DFT results

Formula & Symmetry & Method & Volume [Å³/atom] \\
\hline
MgHgCd2S4 & I-42m & r²SCAN+rVV10 & 24 \\